DFT results

At the r2SCAN level, lanthanum cadmium aluminum sulfide (La3CdAlS7) (P63, hexagonal) shows a formation energy per atom of -1.99 eV per atom. At the r2SCANh level, ordered GeTe0.75S0.25 (P2/c, monoclinic) shows a formation energy per atom of -0.02 eV per atom. At the r2SCAN level, PaGeAs (I4/mmm, tetragonal) shows a formation energy per atom of -0.87 eV per atom. At the r2SCAN0 level, PtSi29N40 (P1, triclinic) shows a formation energy per atom of -1.21 eV per atom. At the r2SCAN level, PdZr15O32 (P1) shows a formation energy per atom of -3.49 eV per atom. According to vdW-DF-cx, Bi3AsTe6 (R3m, rhombohedral) has a formation energy per atom of -0.15 eV per atom. According to HSE06, Ag2GaBS4 (I-4, tetragonal) has a formation energy per atom of -0.48 eV per atom. According to PBEsol, barium cadmium selenide (Ba2CdSe3) (Pnma, orthorhombic) has a formation energy per atom of -1.60 eV per atom. At the r2SCAN level, niobium osmium germanide (NbOsGe) (F-43m, cubic) shows a formation energy per atom of -0.19 eV per atom. According to r2SCAN, scandium tungsten boride (ScWB4) (Immm, orthorhombic) has a formation energy per atom of -0.67 eV per atom. At the r2SCANh level, CuPdAsSe2 (Cmc21) shows a formation energy per atom of -0.33 eV per atom. According to r2SCAN, rubidium sodium lead oxide (RbNaPbO3) (C2/c, monoclinic) has a formation energy per atom of -1.39 eV per atom. At the r2SCAN level, indium aluminum oxide (InAlO3) (R-3, rhombohedral) shows a formation energy per atom of -2.52 eV per atom. At the r2SCAN level, Ti2InN MAX phase shows a formation energy per atom of -1.21 eV per atom. At the r2SCAN+U level, barium cobalt niobium oxide (BaCo2Nb2O8) (I41/acd, tetragonal) shows a formation energy per atom of -2.54 eV per atom. At the r2SCAN+rVV10 level, barium superoxide (Ba(O2)2) (C2/c, monoclinic) shows a formation energy per atom of -1.28 eV per atom. According to r2SCAN+rVV10, rock-salt tin telluride (Fm-3m, cubic) has a formation energy per atom of -0.29 eV per atom. Experiment gives it a formation enthalpy of -61.1 kJ/mol (cubic). According to r2SCAN, the Ca-Cu-Ag compound Ca3CuAg (P21/m, monoclinic) has a formation energy per atom of -0.17 eV per atom. According to r2SCAN+rVV10, Cu8Cd4Sn3OsTe8Se8 (Imm2, orthorhombic) has a formation energy per atom of -0.24 eV per atom. At the HSE06 level, ordered Ga0.5Al0.5Te (P-6m2, hexagonal) shows a formation energy per atom of -0.48 eV per atom. At the r2SCAN level, SrHfP2 (R-3m) shows a formation energy per atom of -1.40 eV per atom. According to r2SCAN, Mg31Ru32AsP32 (Cm, monoclinic) has a formation energy per atom of -0.68 eV per atom. According to r2SCANh, barium copper sulfide (BaCu4S4) (I4/m, tetragonal) has a formation energy per atom of -0.76 eV per atom. According to r2SCANh, La12Ag3CuGe4S28 (P3, trigonal) has a formation energy per atom of -1.83 eV per atom.